Computed values

* La substituted at the Ti position in non-crystalline TiN, mean across local environments, one per site: r2SCAN (remark: not checked against measurements; a learned potential made the glass) energy of substitution with La and Ti chemical potentials taken from the bulk elements 1.78 eV
* hydroxylated α-Al2O3(0001), with 15.3 bridging OH per nm², reaction O-H* + (O)2AlCl* → (O)3Al* + HCl (later ligand exchange; following O-H* + AlCl3 → O-AlCl2* + HCl and then O-H* + O-AlCl2* → (O)2AlCl* + HCl; the grafted Al is bonded to two O and one OH of the surface), 1.37 nm² cell: r2SCAN+rVV10 difference in zero-point energy between the separated products and the reactant state (products minus reactant) -0.16 eV